DFT results

Compound	Space group	System	Functional	Remark	Result
C12H4I4O2S4	P-1	at 1.5 GPa	rVV10	-	softest optical mode frequency at q = 0 (negative if unstable) 43.30 cm-1
CrCo3	Pmmm	-	MACE-MPA-0 (machine-learned potential)	-	softest optical mode frequency at q = 0 (negative if unstable) 134.4 cm-1
Cs4Li2PBi	Amm2, orthorhombic	-	DFT (LDA)	-	formation energy -0.56 eV atom⁻¹
Ba3SSe2	Immm, orthorhombic	[001], [100] shear strain component = +1.5%	DFT (r2SCAN)	doubtful	conduction-band effective mass 0.43 m₀